compound & space group & system & method & remark & result \\
\hline
the first transition state in the aqueous cleavage of the Si-O bond of Si(OH)3-OPO(OH)2 (a cluster model of phosphosilicate glass) by HF2⁻ with NH4⁺ & - & 3 further explicit waters, etchant at 1 mol/L, its parts already together, associative path; at this point: Si-F forms and 2 H transfers & ωB97M-V/SMD//B3LYP-D4 & - & Si-O Wiberg bond order (bond to the leaving group) 0.65; intrinsic atomic orbital charge on the central Si 1.92 e; intrinsic atomic orbital charge on the leaving O -0.98 e; Si-F Wiberg bond order (forming bond) 0.21 \\
aluminium nitride (AlN) & - & nearest-neighbor V$_{N}$–Hf$_{Al}$ pair, charge -1, spin 1/2, about C1 symmetry, nucleus: Al with 4 N at 1.87 to 1.90 Å, 3.32 Å from the atom with the most spin & DD-PBE0 on HSE06 geometries & - & quadrupole coupling eQVzz/h of ²⁷Al 1.85 MHz; net spin on the atom (in its Voronoi cell) 0.002 electrons \\
gas-phase dissociation GeEtCl3 → GeCl3 + C2H5 & - & - & CCSD(T)//ωB97X-D3(BJ) & not checked against measurements & bond dissociation energy at 0 K 3.36 eV \\
ordered In$_{0.25}$Al$_{0.75}$As & No. 215 & point defect Re$_{In}$, ordered alloy & r2SCAN with HSE06 band edges & - & zero phonon line (electron capture at charge +1) 1.38 eV; relaxation energy (electron capture at charge +1) 0.11 eV; emission width at 300 K (electron capture at charge +1) 0.18 eV \\
the gas-phase protolysis SiHCl3 + PH3 → PH2SiCl3 + H2 & - & - & r2SCAN-D4//ωB97X-D3(BJ) & - & reaction enthalpy at 298 K -16.8 kJ/mol \\
bare Ag(111) surface & - & ordered monolayer of the thiol C11H25NS (R-SH → RS* + ½ H2, R = 11-aminoundecyl), grafting density 5.56 molecules/nm², 2 per simulation cell & rev-vdW-DF2 & this kind of calculation missed its lab check; without the metal adatoms that real thiolates bind; such changes were mostly too negative & change in work function on coating -1.28 eV \\
rutile titanium(IV) oxide & No. 136 & point defect Y$_{Ti}$, charge 0, spin 1/2, about C1 symmetry, nucleus: O with 3 Ti at 1.93 to 2.04 Å, 2.73 Å from the atom with the most spin & PBEsol on HSE06 geometries & - & isotropic ¹⁷O hyperfine coupling a -4.09 MHz; axial ¹⁷O hyperfine coupling b (A∥ = a + 2b) -7.04 MHz; quadrupole coupling eQVzz/h of ¹⁷O 0.90 MHz; net spin on the atom (in its Voronoi cell) 0.044 electrons \\
Si2ON2 & Cmc21 & W on Si's site & hybrid DFT (HSE06) & - & distance from the W atom to its nearest neighbour, O (charge -4) 1.96 Å; displacement of the W atom from the lattice site (charge -4) 0.75 Å \\
2H-WS$_2$:Cl (P63/mmc, [Cl] = 3.7×10²⁰ cm⁻³, 1% of S sites) & - & no SOC, bulk layered, periodic neutral dopants at the undoped r2SCAN+rVV10 lattice constants, m site & LAK on r2SCAN+rVV10 geometries & not checked against measurements; another form is close in energy, and other methods may prefer it; one dopant per cell can't show mixed charge states & number of free carriers per dopant in the host's bands 0.00 \\
hexagonal boron nitride & - & nearest-neighbor Mg$_{B}$–C$_{N}$ pair, at the measured lattice, charge +1, spin 1/2, about Cs symmetry, nucleus: N with 3 B at 1.44 to 1.45 Å, 2.45 Å from the atom with the most spin, mean of 2 alike, the lower in isotropic coupling's size of 2 such & r2SCAN on HSE06 geometries & - & quadrupole coupling eQVzz/h of ¹⁴N -0.12 MHz; net spin on the atom (in its Voronoi cell) 0.031 electrons \\
elemental silicon (Si) & - & nearest-neighbor Te$_{Si}$–Ga$_{Si}$ pair, ground-state configuration in each charge state & hybrid DFT (HSE06) & - & relaxation volume (charge 0) 14.3 Å³; slope of the formation energy with tensile biaxial strain in the (001) plane (charge 0) -110 meV/%; slope of the formation energy with tensile strain under uniaxial stress along [110] (charge 0, minimum over orientations) -67 meV/%; slope of the formation energy with tensile strain under uniaxial stress along [110] (charge 0, maximum over orientations) -36 meV/% \\
GaN(10$\bar{1}$0) surface with every top-layer Ga capped by one NH$_2$ and every top-layer N capped by one H & - & reaction NH2* + N2H4 → NHNH2* + NH3 (surface group's replacement), A = 0.99 nm² per surface cell & transition-state theory on rev-vdW-DF2//r2SCAN+rVV10 & not checked against measurements; a lower path may exist & log10 of the rate constant of crossing the barrier in s⁻¹ (from the adsorbed state, 300 °C) -2.7; log10 of the rate constant of crossing the barrier in s⁻¹ (from the adsorbed state, 400 °C) -0.4 \\